r2SCAN+D3(BJ) predicts that the (110) surface plane of cadmium germanium nitride (CdGeN₂) (I4̄2d) (3.5 Å thick) has an electron affinity χ of 4.0 eV.

PET-OMAD-S (machine-learned potential) gives HfPdCuIn (F4̄3m) a softest optical mode frequency at q = 0 (negative if unstable) of 110.2 cm⁻¹.

DFT-r2SCAN gives a neutral Cu_Fe center in Ti₂FePt₂CuAl₂ (P4̄m2) (32-atom simulation cell) an average outward movement of the atoms coordinating the defect site of 0.021 angstrom and a maximum host-atom displacement Δr_max of 0.032 angstrom.

MACE-MPA-0 (machine-learned potential) gives NbCo₄Al₅ (P4/mmm) a softest optical mode frequency at q = 0 (negative if unstable) of 93.63 cm⁻¹.